Simulation summary

crystal & symmetry & case & functional & remark & result \\
\hline
monoclinic Ga$_3$SbN$_2$As$_2$ & Pm, No. 6 & - & r²SCAN-L & - & electronic density of states near the Fermi level (within about 0.2 eV) 0.024 states/eV per atom \\
monoclinic B$_2$S$_2$O$_9$ & C2, No. 5 & - & PBEsol+D3(BJ) & - & computed lowest direct bandgap 7.811 eV \\
cubic Li$_2$PtH$_6$ & Fm$\bar{3}$m, No. 225 & +1% uniaxial strain along [110] & DFT (PBEsol) & - & strain-induced change in total energy 0.086 meV per atom; uniaxial tensile stress (negative in compression) 0.645 GPa \\
PuIn3 & P4/mmm & - & DFT (r2SCAN) & not the ground state & electronic density of states near the Fermi level (within about 0.4 eV) 0.941 states/eV per atom; maximum local spin moment 5.243 Bohr magnetons \\
tetragonal TiMoIr4Ag2 & P-4m2 & - & HISS & - & electronic density of states near the Fermi level (within about 0.2 eV) 0.371 states/eV per atom \\
tetragonal VCr$_7$ & I4/mmm, No. 139 & at 6 GPa & MN15-L & - & computed bandgap energy 0.00 eV \\
rhombohedral Ca$_4$As$_2$HBr & R$\bar{3}$m, No. 166 & R-3m order with 40% unlike pairs & DFT (r2SCAN) & - & volume per atom 25.6 A^3/atom \\
CuCo5 & Cmmm & +2.25% biaxial strain in the (100) plane & DFT (LDA) & - & computed bandgap energy 0.00 eV \\